Ca2RhCu2 [Immm] by r2SCAN meta-GGA => absorptive part of the interband relative permittivity at 0.5 eV 30, absorptive part of the interband relative permittivity at 0.75 eV 28, absorptive part of the interband relative permittivity at 1 eV 25, absorptive part of the interband relative permittivity at 1.25 eV 19, absorptive part of the interband relative permittivity at 1.5 eV 17, absorptive part of the interband relative permittivity at 2 eV 14
RbTl(SeH)2 [I4/m] by r2SCAN+rVV10 => convex hull distance ΔE_hull 10 meV per atom, cohesive energy 2.75 eV/atom, volumetric mass density 5.36 g/cm^3, formation energy E_f calculated with spin–orbit coupling (SOC) -0.512 eV/atom
C24H38Cu4I6N4O4 [P-1] by r2SCAN+rVV10 => E(VB) − E(VB−1) 0.19 eV
ordered NiIn0.5Ga0.5 [P4/mmm] by r2SCAN meta-GGA => L* value 75, a* coordinate in CIELAB color space -3, b* (CIELAB color) 10, C* value in CIELAB color space 10